Pd₄Sb (I4/m), (121) surface plane, outermost layer Pd₄Sb, subsurface Pd₄Sb by r²SCAN → outer atoms move out from slab middle (Sb) -0.04 Å
CdHgMg₂S₄ (I4̄2m), N_S by r²SCAN with HSE06 band edges (remark: further charges may be stable) → unpaired electrons (charge +3) 0.00, unpaired electrons (charge +2) 1, unpaired electrons (charge +1) 0.00, unpaired electrons (charge -1) 0.00
AgHg2AlTe4 (I-42m), (001) surface, ending in half a plane of Hg over 2 Te by r²SCAN+rVV10 → tensile surface stress averaged over directions 0.3 N/m
AsIn, Bi_In, in the growth that favours it most by r²SCAN+rVV10 with HSE06 band edges (remark: further charges may be stable) → formation energy with Fermi level in mid gap 0.90 eV
ErSiTi (P4/nmm), (101) surface plane, outermost layer Er, subsurface Er by r²SCAN → work function 3.24 eV
hafnon (HfO₄Si), V_O–V_O pair by HSE06 (remark: another spin is within 0.1 eV) → net spin moment (charge -4) 0 μB
Mn₂Tm (P6₃/mmc), (101̄0) surface plane, outermost layer Tm₂Mn, subsurface Mn by r²SCAN → work function 3.51 eV
W5Si3 (I4/mcm), dilute Co solute by r²SCAN (remark: it replaces Si) → heat of solution at saturation 0.14 eV, change of volume -0.9 Å³ per solute atom